## Cu (Fm-3m, no. 225), Ni-F complex formed by replacing two Cu atoms with one Ni and one F, 108-site supercell
r2SCAN results
Ni–F interatomic distance (most energetically favourable geometry identified): 3.99 Å